First-principles data

At the WC level, tetragonal lanthanum dicarbide in I4/mmm (uniaxial strain ε = +0.8% along [001]) shows a lowest zone-center optical phonon frequency (negative if imaginary) of 299.1 1/cm.